amorphous phase of In-Ga-Zn-O with 1:1:2 cation stoichiometry, O atom (bonded to 1 In, 1 Ga and 1 Zn at 1.79 to 2.13 Å), defect-free, quenched sample 2
functional: r²SCAN with semicore states
remark: such values missed their lab check; a learned potential made the glass
C_Q (e²qQ/h) of ¹⁷O: 5.65 MHz

amorphous In₂O₃, O atom (bonded to 4 In at 2.06 to 2.41 Å), defect-free, quenched sample 1
functional: r²SCAN with semicore states
remark: such values missed their lab check; a learned potential made the glass
C_Q (e²qQ/h) of ¹⁷O: -1.74 MHz

InGaZnO₄ (amorphous, quench rate = 3 K/ps), O atom (bonded to 1 In, 1 Ga and 2 Zn; to 1 Ga and 2 Zn without the defect; 3.95 Å from the defect) at an O vacancy holding one H (charge -1; as H on metal; the missing O was bonded to 3 Ga; nearest metals Ga at 1.9 Å, Ga at 2.4 Å, Ga at 2.5 Å, Ga at 2.7 Å and Zn at 3.4 Å)
functional: HSE06 on r²SCAN geometries
remark: such values missed their lab check; a learned potential made the glass; it may ionize in a larger cell; metals trap two of the electrons, and in HSE06 such forms are almost never as stable as charge +1; the sign means little, as η is near 1
C_Q (e²qQ/h) of ¹⁷O: -2.21 MHz

amorphous ternary oxide containing indium and zinc in a mole ratio of 1 to 1, O atom (bonded to 1 In and 3 Zn; 3.22 Å from the defect) at interstitial H (charge -1; as H on metal; nearest metals Zn at 1.7 Å, Zn at 1.8 Å, In at 2.8 Å, Zn at 2.9 Å and Zn at 3.1 Å)
functional: r2SCAN
remark: such values missed their lab check; a learned potential made the glass; usually not the lowest form at this charge
C_Q (e²qQ/h) of ¹⁷O: -2.81 MHz
ηQ: 0.61

amorphous phase of In-Ga-Zn-O with 3:1:1 cation stoichiometry, O atom (bonded to 4 In; 2.85 Å from the defect) at an O vacancy holding one H (charge +1; as H on metal; the missing O was bonded to 3 In; nearest metals In at 2.0 Å, In at 2.1 Å, In at 2.2 Å, In at 3.2 Å and Ga at 3.6 Å)
functional: LAK on r²SCAN geometries
remark: such values missed their lab check; a learned potential made the glass
C_Q (e²qQ/h) of ¹⁷O: 2.06 MHz

amorphous In-Ga-Zn oxide (In:Ga:Zn = 4:2:3), O atom (bonded to 1 In and 3 Zn at 1.93 to 2.14 Å), defect-free, quenched sample 6
functional: r2SCAN
remark: such values missed their lab check; a learned potential made the glass
C_Q (e²qQ/h) of ¹⁷O: -1.74 MHz
ηQ: 0.66

amorphous phase of In-Ga-Zn-O with 1:2:1 cation stoichiometry, O atom (bonded to 3 Ga; 3.26 Å from the defect) at an O vacancy (charge 0; the missing O was bonded to 2 Ga and 1 Zn; nearest metals Zn at 1.6 Å, Ga at 1.6 Å, Ga at 1.6 Å, Ga at 3.1 Å and Ga at 3.3 Å)
functional: HSE06 on r²SCAN geometries
remark: such values missed their lab check; a learned potential made the glass
C_Q (e²qQ/h) of ¹⁷O: 5.89 MHz

amorphous In-Ga-Zn oxide (In:Ga:Zn = 1:4:1), O atom (bonded to 1 In and 2 Ga; 2.79 Å from the defect) at an O vacancy (charge +2; the missing O was bonded to 1 In and 2 Ga; nearest metals In at 2.2 Å, Ga at 2.7 Å, Ga at 2.8 Å, In at 3.3 Å and Ga at 3.5 Å)
functional: LAK on r²SCAN geometries
remark: such values missed their lab check; a learned potential made the glass; the sign means little, as η is near 1
C_Q (e²qQ/h) of ¹⁷O: -4.65 MHz

amorphous phase of In-Ga-Zn-O with 4:1:1 cation stoichiometry, O atom (bonded to 3 In; 3.10 Å from the defect) at an O vacancy (charge 0; the missing O was bonded to 3 In; nearest metals In at 1.5 Å, In at 1.9 Å, In at 2.9 Å, In at 3.5 Å and In at 3.7 Å)
functional: HSE06 on r²SCAN geometries
remark: such values missed their lab check; a learned potential made the glass; the structure isn't a minimum in HSE06
C_Q (e²qQ/h) of ¹⁷O: 4.99 MHz

amorphous phase of In-Ga-Zn-O with 2:1:2 cation stoichiometry, O atom (bonded to 4 In at 2.11 to 2.46 Å), defect-free, quenched sample 2
functional: LAK on r²SCAN geometries
remark: such values missed their lab check; a learned potential made the glass
C_Q (e²qQ/h) of ¹⁷O: -2.24 MHz

amorphous Ga-Zn oxide (Ga:Zn = 1:1), O atom (bonded to 2 Ga and 1 Zn; 3.92 Å from the defect) at interstitial H (charge -1; as a hydroxyl; nearest metals Zn at 2.3 Å, Ga at 2.3 Å, Ga at 2.5 Å, Ga at 3.2 Å and Zn at 3.3 Å)
functional: HSE06 on r²SCAN geometries
remark: such values missed their lab check; a learned potential made the glass; it may ionize in a larger cell; metals trap two of the electrons, and in HSE06 such forms are almost never as stable as charge +1; includes a lasting rearrangement of the glass; the sign means little, as η is near 1
C_Q (e²qQ/h) of ¹⁷O: -5.05 MHz

amorphous phase of In-Ga-Zn-O with 5:1:3 cation stoichiometry, O atom (bonded to 2 In and 1 Zn at 1.90 to 2.08 Å), defect-free, quenched sample 3
functional: LAK on r²SCAN geometries
remark: such values missed their lab check; a learned potential made the glass
C_Q (e²qQ/h) of ¹⁷O: 3.17 MHz

amorphous In-Zn oxide (In:Zn = 1:5), O atom (bonded to 1 In and 3 Zn; 3.35 Å from the defect) at interstitial H (charge -1; as a hydroxyl; nearest metals Zn at 2.4 Å, Zn at 2.5 Å, In at 2.6 Å, Zn at 2.7 Å and In at 2.9 Å)
functional: HSE06 on r²SCAN geometries
remark: such values missed their lab check; a learned potential made the glass; it may ionize in a larger cell; metals trap two of the electrons, and in HSE06 such forms are almost never as stable as charge +1
C_Q (e²qQ/h) of ¹⁷O: -2.37 MHz

amorphous phase of In-Ga-Zn-O with 3:1:2 cation stoichiometry, O atom (bonded to 3 In and 1 Ga; 2.75 Å from the defect) at an O vacancy holding two H (charge 0; as two H on metals; the missing O was bonded to 2 In, 1 Ga and 1 Zn; nearest metals In at 2.1 Å, In at 2.1 Å, Ga at 2.3 Å, Zn at 2.8 Å and Ga at 3.3 Å)
functional: LAK on r²SCAN geometries
remark: such values missed their lab check; a learned potential made the glass; includes a lasting rearrangement of the glass
C_Q (e²qQ/h) of ¹⁷O: -2.95 MHz

amorphous In-Ga oxide (In:Ga = 3:1), O atom (bonded to 2 In and 1 Ga; 3.12 Å from the defect) at interstitial H (charge +1; as a hydroxyl; nearest metals In at 2.8 Å, Ga at 2.9 Å, In at 2.9 Å, In at 3.1 Å and In at 3.1 Å)
functional: LAK on r²SCAN geometries
remark: such values missed their lab check; a learned potential made the glass; includes a lasting rearrangement of the glass; the sign means little, as η is near 1
C_Q (e²qQ/h) of ¹⁷O: 4.36 MHz

amorphous ternary oxide containing indium and gallium in a mole ratio of 1 to 1, O atom (bonded to 3 In at 2.03 to 2.14 Å), defect-free, quenched sample 3
functional: HSE06 on r²SCAN geometries
remark: such values missed their lab check; a learned potential made the glass
C_Q (e²qQ/h) of ¹⁷O: 4.61 MHz

amorphous In-Ga-Zn oxide (In:Ga:Zn = 2:1:1), O atom (bonded to 2 In and 1 Ga; 3.94 Å from the defect) at interstitial H (charge +1; as a hydroxyl; nearest metals Zn at 2.5 Å, In at 2.6 Å, In at 2.7 Å, In at 2.9 Å and In at 3.2 Å)
functional: HSE06 on r²SCAN geometries
remark: such values missed their lab check; a learned potential made the glass
C_Q (e²qQ/h) of ¹⁷O: 4.80 MHz

amorphous In-Ga-Zn oxide (In:Ga:Zn = 1:1:4), O atom (bonded to 2 In and 1 Ga; 2.98 Å from the defect) at interstitial H (charge +1; as a hydroxyl; nearest metals Zn at 2.5 Å, Zn at 2.5 Å, In at 2.6 Å, Zn at 2.7 Å and In at 2.7 Å)
functional: r2SCAN
remark: such values missed their lab check; a learned potential made the glass; includes a lasting rearrangement of the glass
C_Q (e²qQ/h) of ¹⁷O: 4.00 MHz
ηQ: 0.49

amorphous phase of In-Ga-Zn-O with 5:1:6 cation stoichiometry, O atom (bonded to 1 In and 3 Zn; 2.98 Å from the defect) at an O vacancy holding one H (charge +1; as H on metal; the missing O was bonded to 2 In and 2 Zn; nearest metals Zn at 2.2 Å, In at 2.2 Å, Zn at 2.6 Å, Zn at 2.6 Å and In at 2.7 Å)
functional: LAK on r²SCAN geometries
remark: such values missed their lab check; a learned potential made the glass
C_Q (e²qQ/h) of ¹⁷O: -1.35 MHz

amorphous ternary oxide containing indium and gallium in a mole ratio of 1 to 5, O atom (bonded to 3 Ga; 3.66 Å from the defect) at interstitial H (charge -1; as a hydroxyl; nearest metals Ga at 2.5 Å, In at 2.6 Å, Ga at 2.7 Å, Ga at 3.0 Å and Ga at 3.1 Å)
functional: HSE06 on r²SCAN geometries
remark: such values missed their lab check; a learned potential made the glass; metals trap two of the electrons, and in HSE06 such forms are almost never as stable as charge +1
C_Q (e²qQ/h) of ¹⁷O: 4.56 MHz

amorphous phase of In-Ga-Zn-O with 1:3:6 cation stoichiometry, O atom (bonded to 2 In and 1 Zn; 3.24 Å from the defect) at an O vacancy (charge 0; the missing O was bonded to 1 Ga and 3 Zn; nearest metals Zn at 1.5 Å, Ga at 1.5 Å, Zn at 2.0 Å, Zn at 2.3 Å and Zn at 3.4 Å)
functional: LAK on r²SCAN geometries
remark: such values missed their lab check; a learned potential made the glass
C_Q (e²qQ/h) of ¹⁷O: 5.45 MHz

amorphous In-Ga-Zn oxide (In:Ga:Zn = 3:2:1), O atom (bonded to 3 In; 1.65 Å from the defect) at an O vacancy holding two H (charge +2; as one H on metal and a hydroxyl; the missing O was bonded to 2 In, 1 Ga and 1 Zn; nearest metals Ga at 1.9 Å, Zn at 2.4 Å, In at 2.7 Å, In at 3.0 Å and In at 3.7 Å)
functional: LAK on r²SCAN geometries
remark: such values missed their lab check; a learned potential made the glass
C_Q (e²qQ/h) of ¹⁷O: 2.90 MHz

amorphous In-Ga-Zn oxide (In:Ga:Zn = 1:3:2), O atom (bonded to 2 Ga and 1 Zn; 3.96 Å from the defect) at an O vacancy (charge +2; the missing O was bonded to 1 In, 1 Ga and 2 Zn; nearest metals In at 2.4 Å, Zn at 2.5 Å, Zn at 2.8 Å, Ga at 3.0 Å and Ga at 3.3 Å)
functional: HSE06 on r²SCAN geometries
remark: such values missed their lab check; a learned potential made the glass
C_Q (e²qQ/h) of ¹⁷O: 6.16 MHz

amorphous In-Ga oxide (In:Ga = 2:1), O atom (bonded to 2 In and 1 Ga; 2.76 Å from the defect) at an O vacancy (charge 0; the missing O was bonded to 2 In and 1 Ga; nearest metals In at 1.5 Å, In at 1.8 Å, Ga at 1.9 Å, Ga at 3.5 Å and In at 3.6 Å)
functional: HSE06 on r²SCAN geometries
remark: such values missed their lab check; a learned potential made the glass
C_Q (e²qQ/h) of ¹⁷O: 4.20 MHz